{"compound": "surface-bound PH on aluminum-terminated θ-CuAl2(001)", "method": "rev-vdW-DF2", "shortest bond from adsorbate P to surface Al [Å]": 2.38, "P-H bond length within the adsorbate [Å]": 1.43}
{"compound": "atomic phosphorus adsorbed on Al-terminated Al3Ti(110)", "method": "rev-vdW-DF2", "shortest bond from adsorbate P to surface Al [Å]": 2.33, "shortest bond from adsorbate P to surface Ti [Å]": 2.48}
{"compound": "PF(ads) on RuAl(100) with Al termination", "method": "rev-vdW-DF2", "remark": "some starts fell apart, so it may be short-lived", "shortest bond from adsorbate P to surface Al [Å]": 2.55, "F-P bond length within the adsorbate [Å]": 1.68}